{"formula": "Au/β-Si₃N₄(0001) (single adatom, clean surface)", "xc": "r²SCAN+rVV10", "remark": "the surface is metastable, as it has a lower form", "nearest N neighbor distance at the minimum-energy binding site [Å]": 2.17, "height above the topmost atom of the clean surface at the most stable adsorption site [Å]": 1.24, "Bader partial charge at the energetically preferred site [e]": -0.19, "unsigned Hirshfeld spin moment of the adatom in its ground-state adsorption site [μ_B]": 0.55}
{"formula": "a single Mn adatom on bare AlN(10-10)", "xc": "r²SCAN+rVV10", "nearest-neighbor N distance at the saddle point of the minimum-barrier hop [Å]": 2.27, "height h at the TS of the most favorable hop, above the top atom of the clean surface [Å]": 1.55, "QTAIM (Bader) charge at the saddle point of the lowest-barrier hop [e]": 0.43, "adatom spin moment magnitude (Hirshfeld) at the lowest-barrier hopping saddle point [μ_B]": 4.97}
{"formula": "single Ir adatom on clean TiN(100)", "xc": "r²SCAN+rVV10", "nearest N neighbor distance at the minimum-energy binding site [Å]": 1.96, "height above the topmost atom of the clean surface at the most stable adsorption site [Å]": 1.71, "Bader partial charge at the energetically preferred site [e]": -0.69, "unsigned Hirshfeld spin moment of the adatom in its ground-state adsorption site [μ_B]": 0.69}
{"formula": "single Ru adatom on clean ZrN(100)", "xc": "r²SCAN+rVV10", "remark": "the program warned about an electronic state", "nearest N neighbor distance at the minimum-energy binding site [Å]": 1.93, "height above the topmost atom of the clean surface at the most stable adsorption site [Å]": 1.66, "Bader partial charge at the energetically preferred site [e]": -0.78, "unsigned Hirshfeld spin moment of the adatom in its ground-state adsorption site [μ_B]": 0.00}
{"formula": "single Si adatom on clean GaN(10-10)", "xc": "r²SCAN+rVV10", "remark": "the adatom is metastable, as it's lower once it enters or rearranges the surface", "nearest N neighbor distance at the minimum-energy binding site [Å]": 1.72, "height above the topmost atom of the clean surface at the most stable adsorption site [Å]": 1.69, "Bader partial charge at the energetically preferred site [e]": 1.05, "unsigned Hirshfeld spin moment of the adatom in its ground-state adsorption site [μ_B]": 0.00}
{"formula": "isolated Mo adatom on Co(0001) covered with 0.25 ML of N", "xc": "RPBE", "remark": "the adatom is metastable, as it's lower once it enters or rearranges the surface; the added element's arrangement is assumed", "nearest N neighbor distance at the minimum-energy binding site [Å]": 1.86, "height above the topmost atom of the clean surface at the most stable adsorption site [Å]": 0.97, "Bader partial charge at the energetically preferred site [e]": 1.15, "unsigned Hirshfeld spin moment of the adatom in its ground-state adsorption site [μ_B]": 0.15}
{"formula": "single Mn adatom on θ-TaN(0001), with a full layer of NH in the places of the next N", "xc": "rev-vdW-DF2", "remark": "an idealized termination", "nearest N neighbor distance at the minimum-energy binding site [Å]": 1.97, "height above the topmost atom of the clean surface at the most stable adsorption site [Å]": 0.03, "Bader partial charge at the energetically preferred site [e]": 0.93, "unsigned Hirshfeld spin moment of the adatom in its ground-state adsorption site [μ_B]": 4.05}
{"formula": "isolated Cu adatom on Cu(111) with 0.25 ML N", "xc": "r²SCAN+rVV10", "remark": "the added element's arrangement is assumed", "nearest-neighbor N distance at the saddle point of the minimum-barrier hop [Å]": 1.86, "height h at the TS of the most favorable hop, above the top atom of the clean surface [Å]": 0.92, "QTAIM (Bader) charge at the saddle point of the lowest-barrier hop [e]": 0.51, "adatom spin moment magnitude (Hirshfeld) at the lowest-barrier hopping saddle point [μ_B]": 0.00}
{"formula": "C/β-Mo₂N(001) (single adatom, clean surface)", "xc": "rev-vdW-DF2", "nearest-neighbor N distance at the saddle point of the minimum-barrier hop [Å]": 1.87, "height h at the TS of the most favorable hop, above the top atom of the clean surface [Å]": 1.03, "QTAIM (Bader) charge at the saddle point of the lowest-barrier hop [e]": -0.68, "adatom spin moment magnitude (Hirshfeld) at the lowest-barrier hopping saddle point [μ_B]": 0.00}